First-principles data

Within r²SCAN+rVV10 with HSE06 band edges, the cubic copper(111)/rhombohedral barium orthovanadate (0001) contact (remark: this method failed a lab check: a barrier's change between two metals on one substrate) is found to have a barrier height ΦBn of 3.41 eV and a barrier height ΦBp of 1.93 eV.
P63/mmc NiSb(10-11) on Fm-3m MgO(100) was studied in r²SCAN+rVV10 with HSE06 band edges (remark: this method failed a lab check: a barrier's change between two metals on one substrate), where its barrier height ΦBn equals 3.38 eV and its barrier height ΦBp equals 3.32 eV.
Within r²SCAN+rVV10 with HSE06 band edges, the hexagonal zirconium monotelluride (10-10)/cubic zinc sulfide (100) contact (remark: this method failed a lab check: a barrier's change between two metals on one substrate) is found to have a barrier height ΦBn of 2.32 eV and a barrier height ΦBp of 1.08 eV.
the cubic silver(110)/tetragonal tin dioxide (100) contact, fit 2 was studied in r²SCAN+rVV10 with HSE06 band edges (remark: this method failed a lab check: a barrier's change between two metals on one substrate), where its barrier height ΦBn equals -0.377 eV and its barrier height ΦBp equals 3.23 eV. Experimentally, Ag on SnO2 has a Schottky barrier for electrons of 0.65 eV (298 K, photoresponse).
the orthorhombic titanium digermanide (010)/cubic boron phosphide (110) contact was studied in r²SCAN+rVV10 with HSE06 band edges (remark: this method failed a lab check: a barrier's change between two metals on one substrate), where its barrier height ΦBn equals 1.09 eV and its barrier height ΦBp equals 0.857 eV.
Within r²SCAN with HSE06 band edges, niobium carbide deposited on gallium phosphide (001) (remark: this method failed a lab check: a barrier's change between two contacts on one III–V crystal; this method failed a lab check: a barrier's change between two nitrides or other such compounds on Si or Ge) is found to have a barrier height ΦBn of 1.05 eV and a barrier height ΦBp of 1.18 eV.
the cubic SmRh(100)/cubic lithium antimonide (100) contact was studied in r²SCAN+rVV10 with HSE06 band edges (remark: this method failed a lab check: a barrier's change between two metals on one substrate; 4f levels left out), where its barrier height ΦBn equals 0.597 eV and its barrier height ΦBp equals 0.432 eV.
the molybdenum(110)–thortveitite-type yttrium disilicate (110) interface was studied in r²SCAN+rVV10 with HSE06 band edges, where its barrier height ΦBn equals 1.95 eV.
P-3m1 TiSe2(0001) on P-3m1 MgI2(0001) was studied in r²SCAN+rVV10 with HSE06 band edges (remark: this method failed a lab check: a barrier's change between two metals on one substrate), where its barrier height ΦBn equals 2.86 eV and its barrier height ΦBp equals 1.27 eV.
the tungsten(110) [Im-3m]/cubic magnesium sulfide (100) contact was studied in r²SCAN+rVV10 with HSE06 band edges (remark: this method failed a lab check: a barrier's change between two metals on one substrate), where its barrier height ΦBn equals 0.541 eV and its barrier height ΦBp equals 3.29 eV.
Fm-3m NiSi2(111) on F-43m ZnS(111)B, fit 3 was studied in r²SCAN+rVV10 with HSE06 band edges (remark: this method failed a lab check: a barrier's change between two metals on one substrate), where its barrier height ΦBn equals 1.54 eV and its barrier height ΦBp equals 1.86 eV.
Within r²SCAN+rVV10 with HSE06 band edges, Im-3m Cr(110) on F-43m GaSb(110) (remark: this method failed a lab check: a barrier's change between two metals on one substrate) is found to have a barrier height ΦBn of 0.285 eV and a barrier height ΦBp of 0.330 eV.
Fm-3m Pt(110) on Pnma YCrO3(001) was studied in r²SCAN+rVV10 with HSE06 band edges (remark: this method failed a lab check: a barrier's change between two metals on one substrate), where its barrier height ΦBn equals 2.96 eV and its barrier height ΦBp equals 1.47 eV.
Within r²SCAN+rVV10 with HSE06 band edges, the cubic niobium(110)/hexagonal aluminum nitride (11-20) contact, fit 2 (remark: this method failed a lab check: a barrier's change between two metals on one substrate) is found to have a barrier height ΦBn of 2.30 eV and a barrier height ΦBp of 3.34 eV.
Within r²SCAN+rVV10 with HSE06 band edges, Fd-3m NdMg2(110) on F-43m BeS(110) (remark: this method failed a lab check: a barrier's change between two metals on one substrate; 4f levels left out) is found to have a barrier height ΦBn of 1.23 eV and a barrier height ΦBp of 2.85 eV.
the orthorhombic FeAl3Si2(100)/tetragonal tin dioxide (101) contact was studied in r²SCAN+rVV10 with HSE06 band edges (remark: this method failed a lab check: a barrier's change between two metals on one substrate), where its barrier height ΦBn equals -0.362 eV and its barrier height ΦBp equals 3.21 eV.